Crystal  Symmetry  Case  Theory  Substitution energy [eV]
NbW2CrP2  P4mm, No. 99  Hf-on-Nb substitution, sublattice concentration 1/4  PBE  0.04
InAlO3  R3c, No. 161  Zn-on-In substitution, sublattice concentration 1/8  PBEsol  2.27
Mg2Zn4S3Se3  P3m1  Ga substituting for Zn (site 2 of 4), 1 in 12  PET-OMat-S (machine-learned potential)  1.07
B3N2P  P3m1  S substituting for P, 1 in 4  r²SCAN  1.26